DFT results

Q: What does r²SCAN with HSE06 band edges give for a Mo-on-Bi antisite defect (Mo_Bi) in Bi14Mo5O36 in C2 (4c site (0.24, 0.0, 0.81)) (remark: further charges may be stable)?
A: The unpaired electrons (charge +3) is 0.00, the unpaired electrons (charge +2) is 1, the unpaired electrons (charge -1) is 2 and the unpaired electrons (charge -2) is 1.

Q: What does r²SCAN+rVV10 with HSE06 band edges give for Te vacancy in Cs2Te2 in Pbam?
A: The unpaired electrons (charge 0) is 0.00, the unpaired electrons (charge -1) is 1 and the unpaired electrons (charge -2) is 0.00.